formula, system, functional, remark, "log10 of net reaction events per site per second at 150 °C, disregarding competing reactions", "log10 of net reaction events per site per second at 250 °C, disregarding competing reactions", "log10 of net reaction events per site per second at 350 °C, disregarding competing reactions"
amorphous SiO2 with 4.1 OH per nm², "reaction O-H* + Mo(cht)(CO)3 → O-Mo(CO)3(cht·H)* (Mo(cht)(CO)3 = tricarbonyl(cycloheptatriene)molybdenum) at a full inhibitor layer of bis(dimethylamino)dimethylsilane (bound by SiMe2(NMe2)2 + H* → SiC4H12N* + C2H7N; 2.1 per nm²), less one molecule per cell,, 1.45 nm² cell, gas at 10 Pa", transition-state theory on rev-vdW-DF2//r2SCAN+rVV10, "not checked against measurements; a lower path may exist; one patch of a glass that a learned potential made; the product can fall back, so it assumes a further step that takes 1 s; the reference layer relaxed to a lower form; the slab has a lower form; with estimated vibrations", -15.3, -15.1, -15.0